DFT results

Within r²SCAN+U, FeCrSiO<sub>5</sub> (C2/c) is found to have a formation enthalpy of -2.42 eV atom⁻¹. FeV<sub>3</sub>O<sub>9</sub> (C2/c) was studied in r²SCAN+U, where its total magnetic moment per atom equals 0.00 μ_B/atom. GdAu<sub>2</sub> (Cmcm) was studied in DFT (r2SCAN), where its shear modulus G equals 28 GPa and its elastic modulus (E) equals 76 GPa. Within r²SCAN+U, CuMn<sub>2</sub>F<sub>6</sub> (Pca2<sub>1</sub>) is found to have a maximum local magnetic moment of 4.28 μ_B, a magnetization of 1.02 T and an energy of the lowest non-ferromagnetic order relative to the ferromagnetic state of -37 meV per magnetic atom. Within r²SCAN+D4, PNH3Cl3 (Cm) is found to have a formation enthalpy of -0.63 eV atom⁻¹. Rb<sub>2</sub>NiMnCl<sub>6</sub> (P4/mmm) was studied in r²SCAN+U+rVV10, where its V/N equals 23.9 Å^3/atom. Eu<sub>2</sub>RhPd (P2<sub>1</sub>/m) was studied in DFT (r2SCAN) (remark: the magnetic order is undecided), where its maximum local magnetic moment equals 6.77 μ_B, its magnetization equals 1.60 T, its absolute DOS spin polarization at E<sub>F</sub> equals 71 % and its energy of the lowest non-ferromagnetic order relative to the ferromagnetic state equals 4 meV per magnetic atom. paraelectric barium aluminum oxide was studied in DFT-PBE, where its formation enthalpy equals -3.03 eV atom⁻¹. In experiments on BaAl2O4 (P63), the formation enthalpy is -2326 kJ/mol.